Computed values

1. Nb<sub>2</sub>CS<sub>2</sub>, Sb<sub>S</sub> defect in a sheet, doped with 25% antimony: LDA electronic density of states near the Fermi level (within about 0.4 eV) 0.323 states/eV per atom
2. tetragonal MoBiN<sub>3</sub> (space group P4mm, no. 99), isolated sheet, layer count 2: LDA energy of cleavage 3.23 J m⁻²
3. W2MoS4Se2 (space group Cm): PET-MAD-S 1.6+D3(BJ) (machine-learned potential) formation energy -0.91 eV per atom
4. orthorhombic YLaO<sub>2</sub>I<sub>2</sub> (space group Imma, no. 74): LDA formation energy -3.14 eV per atom